Calculated properties

Formula  Symmetry  Functional  Density [g/cm³]  Mean distance to the nearest neighbour [Å]  Lattice constant a [Å]  Mean distance from the Zn site to its 12 nearest neighbours [Å]
TaZn3  Pm-3m  DFT (r2SCAN)  10.67  2.748  3.886  2.748